Computed values

At the HSEsol level, triclinic SnYKS4 in P-1 shows a theoretical smallest direct gap of 2.70 eV, a bandgap calculated with spin–orbit coupling (SOC) of 2.52 eV, a density of 3.24 g/cc and a decomposition energy (negative if stable) of 16 meV atom⁻¹. At the DFT-r2SCAN level, triclinic InZnHgAgSeS3 in P1 shows a ΔEf of -0.6 eV atom⁻¹. At the r2SCAN+rVV10 level, cubic SbTe3 in Im-3m shows a ħω_p,a of 9.39 eV, an ωp,b of 9.39 eV, an unscreened plasma frequency along c of 9.39 eV and a max. eigenvalue of the ωp tensor of 9.39 eV. At the DFT-r2SCAN level, triclinic Ta2Zr3Hf2ZnO16 in P1 shows a density of 8.26 g/cc, a decomposition energy (negative if stable) of 42 meV atom⁻¹ and an E_coh per atom of 7.22 eV atom⁻¹.